Computed values

P42/nmc tetragonal polymorph of ZrO2 with 1.56% of the anion sites substituted by N and 1.56% by H, variable-cell relaxation to zero stress, Zr32O62NH supercell
functional: DFT-PBEsol
remark: not checked against measurements
smallest of the three pseudocubic lattice parameters: 5.068 Å
intermediate pseudo-cubic cell parameter: 5.070 Å
long-axis lattice parameter of the pseudocubic cell: 5.173 Å

antipolar orthorhombic (Pbca) ZrO2 with Ca on 6.25% of the cation sites and compensating vacancies on 3.12% of the O sites, clamped to the polar phase's (001) plane at 0% biaxial strain, in its own lowest orientation, one quasi-random Zr30Ca2O62 cell
functional: DFT (r2SCAN)
remark: not checked against measurements
smallest of the three pseudocubic lattice parameters: 5.101 Å
intermediate pseudo-cubic cell parameter: 5.135 Å
long-axis lattice parameter of the pseudocubic cell: 5.239 Å